First-principles data

We ran harmonic transition-state theory on optB88-vdW//rev-vdW-DF2 on the reaction SiH2I2* → SiHI2* + H* on Si-terminated CoSi2(111) precovered with 6.3 I per nm² (1.12 nm² cell) (remark: the same calculation in rev-vdW-DF2 missed its lab check on clean surfaces' barriers; the layer has a lower arrangement that the search missed) and found that its log₁₀ of the forward rate constant k_f (s⁻¹) at 200 °C is 3.4, its log₁₀ of the forward rate constant k_f (s⁻¹) at 300 °C is 5.1, its log₁₀ of the forward rate constant k_f (s⁻¹) at 400 °C is 6.4 and its decadic logarithm of the reactive sticking coefficient at 300 °C in the absence of blocking by the layer is -6.8. When an antiparallel bilayer of GaSe-type AlS on PtS2 in AbC AccA stacking (sites lettered from the bottom, anions in capitals, strained to a common lattice) is calculated with HSE06 on r2SCAN+rVV10 geometries (remark: not checked against measurements), the E_VBM − E_vac (top-side vacuum, k at 0.27 of Γ→K) is -6.507 eV, the layer 1 contribution to the VBM (layers counted from the bottom) is 50 %, the layer 2 contribution to the VBM (layers counted from the bottom) is 50 %, the vacuum-aligned CBM (top-side vacuum, 0.46 of the way from Γ to M) is -4.215 eV, the wavefunction weight on layer 1 from the bottom at the conduction band edge E_c is 98 % and the wavefunction weight on layer 2 from the bottom at the conduction band edge E_c is 2 %. When HfSi₂ (hafnium disilicide) (Cmcm, orthorhombic) (C49-type, c < a < b, uniaxial tensile stress along [100], other stress components zero) is calculated with DFT (r2SCAN), the ε_trans (⊥ load, ⊥ [010]) at ε_axial = +1% is -0.2 %, the ε_trans (⊥ load, ⊥ [010]) at ε_axial = +2.5% is -0.6 %, the ε_trans (⊥ load, ⊥ [010]) at ε_axial = +5% is -1.2 %, the ε_trans (⊥ load, ⊥ [010]) at ε_axial = +7.5% is -1.9 % and the ε_trans (⊥ load, ⊥ [010]) at ε_axial = +10% is -2.5 %. When the reaction Si2Cl6* → 2 SiCl3* on Si-terminated C54-TiSi2(111) precovered with 8.8 CH3 per nm² (1.36 nm² cell) is calculated with RPBE//rev-vdW-DF2 (remark: the surface itself rearranges; the layer rearranges into a higher form than its reference, and a lower one may exist; may include a further rebuilding of the surface; only an estimate, as no saddle converged; the reactant is unbound in this method, so this means little), the forward barrier E_a,fwd, referenced to the adsorbed reactant is 6.94 eV. We ran r2SCAN-D4//ωB97X-D3(BJ) on the reactant complex of the gas-phase oxygen transfer WCp2 + N2O → WOCp2 + N2 (triplet) (remark: not checked against measurements; strong spin-orbit coupling is left out) and found that its relative enthalpy at 298 K (vs. separated reactants) is -7.9 kJ mol⁻¹. We ran r2SCAN ΔSCF on HSE06 geometries on an O atom (bonded to 3 Al at 1.72 to 1.93 Å; 4.1 Å from the defect's centre; 3.3 Å into the amorphous Al2O3 from the interface) at an O vacancy (charge 0; 2.8 Å into the amorphous Al2O3 from the interface) in a stack of Al₂O₃ on In₀.₅Ga₀.₅As(001) (As-term.) (remark: atoms' shifts narrowly missed their lab check; one small model of the interface; the alloy is an ordered stand-in) and found that its O 1s chemical shift relative to the same atom in the absence of the defect is -0.27 eV. We ran ωB97X-D3(BJ) on the transition state (TS) of Nb(CH₃)₃Cl₂ + SiH₃N(CH₃)₂ → Nb(N(CH₃)₂)(CH₃)₂Cl₂ + SiH₃CH₃, a gas-phase ligand exchange (on the S = 0 spin surface) and found that its interatomic distance R(Nb-C) of the cleaving bond is 2.43 Å, its MBO of the breaking Nb–C bond is 0.55, its interatomic distance R(Si-N) of the cleaving bond is 1.87 Å, its MBO of the breaking Si–N bond is 0.72, its length of the developing niobium–nitrogen bond is 2.22 Å and its Mayer bond order of the developing niobium–nitrogen bond is 0.50. When Ca on Ga's site next to Cl on O's site in β-Ga2O3 (C2/m) (charge +2, spin 1, on the Ga site with 4 O at a mean 1.84 Å and the O site with 3 Ga at a mean 1.91 Å, about C1 symmetry, nucleus: Ga with 6 O at 1.90 to 2.20 Å, 2.0 Å from the atom with the most spin) is calculated with DD-PBE0 on HSE06 geometries (remark: the isotropic part lacks core polarization), the Fermi contact term for ⁶⁹Ga is -25.2 MHz and the b(⁶⁹Ga) (axial hf term, A∥ = a + 2b) is -0.34 MHz.